tetragonal Zn2ScPd3 in P4/mmm / M06-SX / density of states within about 0.2 eV of the Fermi energy 0.223 states/eV per atom
monoclinic CrTa4NbB6 in P2/m / DFT-r2SCAN / mass density 11.17 g/cc / nearest-neighbor distance averaged over all atoms 2.232 Å / lattice parameter a 5.532 Å / b 3.203 Å / unit cell dimension c 7.834 Å / conventional unit-cell parameter β 90.16 deg